Calculated properties

DFT-r2SCAN predicts that LiSc₂Ir [Fm3̄m] has a volume per atom of 17.3 Å³ per atom.
DFT-r2SCAN gives BaPdCl₆ [R3̄m] an electronic dielectric permittivity ε_el (r2SCAN meta-GGA) of 5.81.
r2SCAN+rVV10 predicts that Zr₂CO₂ [P3̄m1] has a heat of formation of -2.56 eV/atom.
r2SCAN+U gives Mn3CrO8 [P1] a maximum on-site magnetic moment of 2.64 Bohr magnetons, a saturation magnetization of 0.00 T and a magnetic energy difference ΔE = E_other − E_FM (lowest-energy other order) of -10 meV per magnetic atom.
DFT-PBE predicts that Hf₃Ru₂Ge₃ [Cmcm] has a heat of formation of -0.61 eV/atom.
DFT-HSE06 gives SiB₂O₅ [I4̄] a calculated band gap of 7.70 eV.
DFT-r2SCAN predicts that Sr2SiO4 [P21/m] (no spin) has a calculated E_g^dir of 5.28 eV.
DFT-HSE06 predicts that ZnZr(BO₃)₂ [R3̄] has a heat of formation of -2.62 eV/atom.
DFT-r2SCAN gives Cr₃IrO₇F [Amm2] a net magnetic moment μ of 0.50 Bohr magnetons per atom.
DFT-HSE06 predicts that Zn3FeS4 [P-4m2] has a calculated band gap of 2.76 eV.
DFT-r2SCAN gives TlScSe₂ [P6₃/mmc] a heat of formation of -1.43 eV/atom.
r2SCAN+U gives CrMoF6 [P21/c] a density of 4.25 g/cm3 and an energy relative to the most stable decomposition products of 15 meV atom⁻¹.
DFT-HSE06 predicts that LiTaN₂ [P3̄m1] has a calculated band gap of 2.23 eV.
r2SCAN+rVV10 predicts that CaGa2As2 [R-3m] has a density of 4.83 g/cm3, an energy relative to the most stable decomposition products of -25 meV atom⁻¹ and a crystal binding energy relative to isolated atoms of 3.65 eV/atom. As measured, CaGa2As2 (trigonal) has a density of 4.793 g/cm³ (200 K, calculated from X-ray cell).
DFT-r2SCAN gives LaRu₃B₂ [P6/mmm] a calculated band gap of 0.00 eV.
r2SCAN+U+rVV10 predicts that VTcCl₆ [P3̄1c] has a heat of formation of -1.25 eV/atom.
DFT-r2SCAN predicts that GdC₄ [P2₁/c] has a density of 5.83 g/cm3 and a D(E_F) of 0.29 per eV per atom.
r2SCAN+U gives KPdCrF₆ [P4₂/mmc] a volume per atom of 15.0 Å³ per atom.
r2SCANh predicts that Li₂BaGeS₄ [I4̄2m] has a volume per atom of 22.5 Å³ per atom.
DFT-HSE06 predicts that BiTe₂O₅Cl [P4/mmm] has a calculated E_g^dir of 2.12 eV.
DFT-r2SCAN gives RaGe₃ [R3̄m] a heat of formation of -0.30 eV/atom.
DFT-r2SCAN gives YFe₄Zn₈ [I4/mmm] a density of 7.30 g/cm3, an energy relative to the most stable decomposition products of 112 meV atom⁻¹, a crystal binding energy relative to isolated atoms of 2.75 eV/atom and a D(E_F) of 0.59 per eV per atom.
DFT-r2SCAN predicts that KPO₂F₂ [P4̄] has a net magnetic moment μ of 0.00 Bohr magnetons per atom.
DFT-r2SCAN gives SrMn2Sb2 [I41md] a density of 5.16 g/cm3 and a crystal binding energy relative to isolated atoms of 3.33 eV/atom.